Calculated properties

Task: estimate the transition-state theory on optB88-vdW//r2SCAN+rVV10 (no better than guessing on published processes) result for the initial uptake of (cyclopentadienyl)tris(dimethylamido)hafnium with no inhibitor on bare NiSi(010), in the setting Pnma, whose b is the shortest axis versus amorphous SiO2 with 4.1 OH per nm² (precursor at 10 Pa) (remark: r2SCAN+rVV10 missed its lab check on sticking probabilities; first steps on ideal surfaces, not a film's selectivity; one patch of a glass that a learned potential made; the limits are for a further step that takes 1 s or no time; the slab has a lower form; this approach missed its lab check on selectivity; uptake on NiSi(010) may be too high).
Answer: lower limit of log10 of the uptake rate on NiSi(010) over that on SiO2 (150 °C) -3.7, lower limit of log10 of the uptake rate on NiSi(010) over that on SiO2 (250 °C) -6.3, lower limit of log10 of the uptake rate on NiSi(010) over that on SiO2 (350 °C) -7.1, upper limit of log10 of the uptake rate on NiSi(010) over that on SiO2 (150 °C) 0.0, upper limit of log10 of the uptake rate on NiSi(010) over that on SiO2 (250 °C) 0.0 and upper limit of log10 of the uptake rate on NiSi(010) over that on SiO2 (350 °C) 0.0

Q: What does rev-vdW-DF2//r2SCAN+rVV10 give for the reaction Ge-H* + MoCl5 → Ge-Cl* + MoHCl4 on germanium (100) surface, 2×1 dimer reconstruction, with one hydrogen atom on each dimer atom (1.28 nm² supercell) (remark: r2SCAN+rVV10 missed its lab check on barriers; a lower path may exist)?
A: The transition-state energy (relative to the separated reactants) is -0.24 eV.

Q: What does optB88-vdW//r2SCAN+rVV10 give for the reaction MoO2Cl2 → MoO2Cl* + Cl* at a full inhibitor layer of (dimethylamino)trimethylsilane (bound by SiMe3(NMe2) → SiC5H14N* + ½ H2; 1.9 per nm²), less one molecule per cell, on bare Cu(110) surface (1.08 nm² supercell) (remark: not checked against measurements)?
A: The reaction energy (from the separated reactants to the adsorbed products) is -2.36 eV.

Q: What does transition-state theory on HSE06-D3(BJ)//r2SCAN+rVV10 give for the reaction Hf(NMe2)4 → HfC8H24N4(H)* (in which the surface's O-H bond parts, with what it took from the surface in brackets; Hf(NMe2)4 = tetrakis(dimethylamido)hafnium) on aminated monoclinic HfO2(001), with 3.8 bridging NH2 and 3.8 bridging OH per nm² (1.06 nm² cell, gas at 10 Pa) (remark: r2SCAN+rVV10 missed its lab check on sticking probabilities; crowded by its periodic images; the slab has a lower form; with estimated vibrations)?
A: The log10 of the rate constant of the reaction from the adsorbed state in s⁻¹ (250 °C) is 10.7.

Q: What does transition-state theory on HSE06-D3(BJ)//r2SCAN+rVV10 give for the reaction Mo(CO)3(cht·H)* + H2 → MoH(CO)3* + cht·H2 on amorphous TiO2 with 4.1 OH·nm⁻² following the surface reaction O-H* + Mo(cht)(CO)3 → O-Mo(CO)3(cht·H)* (at a gas pressure of 10 Pa, in a 1.46 nm² simulation cell) (remark: not checked against measurements; one patch of a glass that a learned potential made; with estimated vibrations)?
A: The log10 of the net rate per site in s⁻¹, ignoring competing reactions (150 °C) is -8.6, the log10 of the net rate per site in s⁻¹, ignoring competing reactions (250 °C) is -6.5, the log10 of the net rate per site in s⁻¹, ignoring competing reactions (350 °C) is -5.0 and the log10 of the net rate per site in s⁻¹, ignoring competing reactions (450 °C) is -3.9.

Q: What does transition-state theory on r2SCAN+rVV10 give for the reaction C2H5S2* → C2H4S + S* + H* at a full inhibitor layer of 1,2-ethanedithiol (bound by ethanedithiol → C2H5S2* + ½ H2; 3.4 per nm²) on bare TiN(100) (1.78 nm² cell) (remark: this method missed its lab check on layers' densities and losses; with estimated vibrations)?
A: The log10 of the prefactor of the forward reaction in s⁻¹ (250 °C) is 14.6 and the log10 of the rate constant of the forward reaction in s⁻¹ (250 °C) is -7.5.

Task: estimate the transition-state theory on optB88-vdW//r2SCAN+rVV10 result for the reaction MoO2(acac)2 → MoO(acac)2* + O* (MoO2(acac)2 = bis(acetylacetonato)dioxomolybdenum) at a full inhibitor layer of butanethiol (bound by BuSH → C4H9S* + ½ H2; 6.1 per nm²), less one molecule per cell, on bare W(110) surface (at a gas pressure of 10 Pa, in a 1.48 nm² simulation cell) (remark: not checked against measurements; from a constrained structure, not a true saddle; the inhibitors move aside, over an unknown barrier; the product can fall back, so it assumes a further step that takes 1 s; the reference layer relaxed to a lower form; the top may be a constrained point on the way into the layer; with estimated vibrations).
Answer: log10 of the net rate per site in s⁻¹, ignoring competing reactions (150 °C) -35.2, log10 of the net rate per site in s⁻¹, ignoring competing reactions (250 °C) -32.2 and log10 of the net rate per site in s⁻¹, ignoring competing reactions (350 °C) -30.1

Task: estimate the transition-state theory on r2SCAN+rVV10 result for the reaction O-H* + Ru(dmbd)(CO)3 → O-Ru(CO)3(dmbd·H)* (Ru(dmbd)(CO)3 = tricarbonyl(2,3-dimethylbutadiene)ruthenium) on 4H-SiC(0001) slab with every top-layer silicon atom terminated by one OH group (at a gas pressure of 10 Pa, in a 0.98 nm² simulation cell) (remark: this method missed its lab check on sticking probabilities; on the hexagonally stacked one of this polytype's two terraces; the product can fall back, so it assumes a further step that takes 1 s; with estimated vibrations).
Answer: log10 of the net rate per site in s⁻¹, ignoring competing reactions (150 °C) -25.8, log10 of the net rate per site in s⁻¹, ignoring competing reactions (250 °C) -24.0, log10 of the net rate per site in s⁻¹, ignoring competing reactions (350 °C) -22.7 and log10 of the net rate per site in s⁻¹, ignoring competing reactions (450 °C) -21.8

Q: What does transition-state theory on optB88-vdW//r2SCAN+rVV10 give for the reaction C8H10N* + H2 → PhNMe2 + H* at a full inhibitor layer of N,N-dimethylaniline (bound by PhNMe2 → C8H10N* + ½ H2; 1.9 per nm²) on bare Ru(0001) surface (at a gas pressure of 10 Pa, in a 1.57 nm² simulation cell) (remark: r2SCAN+rVV10 missed its lab check on layers' densities and losses; a lower path may exist; the saddle may be that of another motion)?
A: The Arrhenius activation energy of the reaction from the adsorbed state (250 °C) is 0.51 eV, the log10 of the rate constant of the reaction from the adsorbed state in s⁻¹ (250 °C) is 7.0, the log10 of the reverse rate constant in s⁻¹ (250 °C) is 4.3 and the log10 of the reaction probability per collision (250 °C) is -9.2.

Task: estimate the rev-vdW-DF2//r2SCAN+rVV10 result for the reaction [C2H5O]* + Hf(NMe2)4 → NMe2* + [C2H5O]Hf(NMe2)3 (Hf(NMe2)4 = tetrakis(dimethylamido)hafnium) at a full inhibitor layer of ethanol (bound by EtOH → C2H5O* + ½ H2; 7.8 per nm²), less one molecule per cell, on bare cubic TaN(100), distorted (1.54 nm² cell) (remark: not checked against measurements; a structure isn't fully relaxed; from a constrained structure, not a true saddle; its electronic state is in doubt; the ideal slab's distortion is peculiar to this cell).
Answer: transition-state energy (relative to the separated reactants) 4.55 eV and activation barrier (from the adsorbed state) 5.13 eV

Task: estimate the transition-state theory on r2SCAN+rVV10 result for the reaction MoO2Br* + H2 → MoHO2* + HBr on (0001)-oriented AlN (uppermost Al sites ¾ NH2, ¼ NH3) with N-bound MoO2Br left by HBr elimination between MoO2Br2 and a surface N-H group (at a gas pressure of 10 Pa, in a 1.00 nm² simulation cell) (remark: not checked against measurements; the adsorbed by-product has given its proton to another atom; the polar slab has an unscreened field; the precursor's own reaction is doubtful; with estimated vibrations).
Answer: Arrhenius activation energy of desorption of the gaseous product (250 °C) 0.28 eV, log10 of the prefactor of desorption of the gaseous product in s⁻¹ (250 °C) 15.7 and log10 of the rate constant of desorption of the gaseous product in s⁻¹ (250 °C) 13.0

Task: estimate the transition-state theory on HSE06-D3(BJ)//r2SCAN+rVV10 result for the reaction MoCl5 → MoCl4* + Cl* at a full inhibitor layer of butanethiol (bound by BuSH + OH* → C4H9S* + H2O; 5.7 per nm²) on wurtzite-type CoO(0001) surface with a bridging OH coverage of 5.7 nm⁻² (model of the native oxide of Co) (at a gas pressure of 10 Pa, in a 1.40 nm² simulation cell) (remark: not checked against measurements; a higher saddle may lie on the way; a surface atom is drawn up, over an unknown barrier; from a constrained structure, not a true saddle; its electronic state is in doubt; other bonds change too; the inhibitors move aside, over an unknown barrier; the top is only an upper limit; the top may be a constrained point on the way into the layer; with estimated vibrations).
Answer: log10 of the reverse rate constant in s⁻¹ (400 °C) -4.6

Task: estimate the ωB97M-V//r2SCAN+rVV10 result for (cyclopentadienyl)tris(dimethylamido)hafnium adsorbed on Si(100)(2×1) saturated with one NH2/H pair per dimer (all NH2 on one side of the row) (1.18 nm² supercell) (remark: not checked against measurements).
Answer: molecular adsorption energy (negative if bound) -0.87 eV

Q: What does transition-state theory on rev-vdW-DF2//r2SCAN+rVV10 give for the reaction O-H* + RuCp2 → O-Ru(C5H5)* + CpH (RuCp2 = bis(cyclopentadienyl)ruthenium) on hydroxylated rutile-type SnO2(110) with 4.7 μ1-OH and 4.7 μ2-OH per nm² (at a gas pressure of 10 Pa, in a 1.29 nm² simulation cell) (remark: this method missed its lab check on sticking probabilities; an electron probably moves on adsorption; other bonds change too; sensitive to the slab's thickness)?
A: The log10 of the net rate per site in s⁻¹, ignoring competing reactions (150 °C) is -17.1, the log10 of the net rate per site in s⁻¹, ignoring competing reactions (250 °C) is -12.9, the log10 of the net rate per site in s⁻¹, ignoring competing reactions (350 °C) is -10.1 and the log10 of the net rate per site in s⁻¹, ignoring competing reactions (450 °C) is -8.2.

Q: What does HSE06-D3(BJ)//r2SCAN+rVV10 give for the reaction MoO2Cl2 → MoO2Cl* + Cl* on hexagonal La2O3(0001) surface with a hydroxyl density of 10.0 OH/nm² (1.20 nm² supercell) (remark: r2SCAN+rVV10 missed its lab check on barriers; a higher saddle may lie on the way; an unconfirmed saddle; other bonds change too; the slab has a lower form; the surface has many forms, and lower ones may exist)?
A: The transition-state energy (relative to the separated reactants) is -3.23 eV.

Task: estimate the r2SCAN+rVV10 result for an inhibitor layer of pyridine (bound by pyridine → pyridine*) on disordered RuO2 layer on Ru(0001), with 3.8 OH per nm² (a model of ruthenium's native oxide) (1.57 nm² cell, 0.6 molecules per nm²) (remark: one patch of a glass that a learned potential made).
Answer: mean length of the N-Ru bonds to the surface 2.08 Å, mean Bader charge of a molecule's largest adsorbed fragment 0.21 e and change in the cell's dipole moment from the uninhibited surface (positive if its positive end points outward) 0.98 e Å

Task: estimate the transition-state theory on optB88-vdW//r2SCAN+rVV10 result for the reaction N-H* + RuCp2 → N-Ru(C5H5)* + CpH (RuCp2 = bis(cyclopentadienyl)ruthenium) on α-cristobalite SiO2(101) with 4.9 NH2 per nm² (1.63 nm² cell, gas at 10 Pa) (remark: not checked against measurements; the slab has a lower form; the surface is metastable, as it has a lower form).
Answer: Arrhenius activation energy of desorption of the gaseous product (250 °C) 1.08 eV and log10 of the rate constant of desorption of the gaseous product in s⁻¹ (250 °C) 7.9

Task: estimate the rev-vdW-DF2//r2SCAN+rVV10 result for the reaction MoO2Cl2 → MoO2Cl* + Cl* on Co(0001)-(1×1)-H with H in fcc sites (0.84 nm² supercell) (remark: not checked against measurements).
Answer: reaction energy (from the separated reactants to the adsorbed products) 0.96 eV

Task: estimate the transition-state theory on r2SCAN+rVV10 (no better than guessing on published processes) result for the initial uptake of methoxo(methyl)bis(methylcyclopentadienyl)hafnium with no inhibitor on Ru(0001) surface with a (2×2) quarter layer of O in hcp sites versus amorphous SiO2 having 4.1 OH per nm² (precursor pressure of 10 Pa) (remark: this method missed its lab check on sticking probabilities; first steps on ideal surfaces, not a film's selectivity; one patch of a glass that a learned potential made; the reference surface relaxed to a lower form; the slab has a lower form; this approach missed its lab check on selectivity).
Answer: log10 of the uptake rate on O-covered Ru over that on SiO2 (150 °C) 0.1, log10 of the uptake rate on O-covered Ru over that on SiO2 (250 °C) 0.8 and log10 of the uptake rate on O-covered Ru over that on SiO2 (350 °C) 1.8

Task: estimate the r2SCAN+rVV10 result for MoO2Cl2 adsorbed on a full inhibitor layer of butylsilane (bound by SiH3(nBu) + H* → SiC4H11* + H2; 2.7 per nm²) on amorphous Al2O3 surface bearing 7.2 OH groups per nm² (1.11 nm² supercell) (remark: one patch of a glass that a learned potential made; the slab has a lower form).
Answer: shortest distance from the molecule's Cl to the surface's H 2.10 Å, shortest distance from the molecule's Mo to the surface's O 2.07 Å, height of the precursor's Mo above the undisturbed layer's top heavy atom -4.8 Å and net Bader charge of the adsorbed molecule -0.19 e

Q: What does rev-vdW-DF2//r2SCAN+rVV10 give for the reaction Mo(PhEt)* + H2 → Mo(H2)* + PhEt on amorphous WO3 with 4.1 OH per nm² (a model of tungsten's native oxide), carrying the product of Mo(PhEt)2 → Mo(PhEt)* + PhEt (1.46 nm² supercell) (remark: not checked against measurements; a lower path may exist; from a constrained structure, not a true saddle; one patch of a glass that a learned potential made; the precursor's own reaction is doubtful)?
A: The activation barrier (from the adsorbed state) is 1.18 eV and the transition-state energy (relative to the separated reactants) is 1.07 eV.

Task: estimate the transition-state theory on ωB97M-V//r2SCAN+rVV10 result for H2 adsorbed on β-Si3N4(0001) with 6.0 OH and 6.0 NH per nm², carrying the product of O-H* + Mo(NMe2)4 → O-Mo(NMe2)3* + HNMe2 (1.50 nm² cell, gas at 10 Pa) (remark: not checked against measurements; a bond of the adsorbed molecule is much longer than in the gas; the precursor's own reaction is doubtful; the slab has a lower form).
Answer: log10 of the equilibrium fractional coverage by the intact molecule, ignoring reactions (250 °C) -14.2

Task: estimate the RPBE//r2SCAN+rVV10 result for an inhibitor layer of (dimethylamino)trimethylsilane (bound by SiMe3(NMe2) → SiC4H12N* + CH3*) on bare WC(0001), W-terminated (0.88 nm² supercell) (remark: r2SCAN+rVV10 missed its lab check on layers' densities and losses; another form of the layer is likelier; sensitive to the site; this form may be reached only by further steps).
Answer: saturation coverage (until sites run out or further molecules gain over 1.0 eV less than the first) 1.1 molecules per nm²

Task: estimate the transition-state theory on rev-vdW-DF2//r2SCAN+rVV10 result for the reaction Cl* + PH2(tBu) → PH(tBu)* + HCl (PH2(tBu) = (tert-butyl)phosphine) on Si0.5Ge0.5(100)-(2×1), with one Cl on each dimer atom (1.22 nm² cell, gas at 10 Pa) (remark: this method missed its lab check on sticking probabilities; a lower, reacted state exists; one random arrangement of the alloy).
Answer: Arrhenius activation energy of the reaction from the adsorbed state (250 °C) 0.71 eV, log10 of the rate constant of the reaction from the adsorbed state in s⁻¹ (250 °C) 6.6, log10 of the reverse rate constant in s⁻¹ (250 °C) 12.8 and log10 of the reaction probability per collision (250 °C) -9.3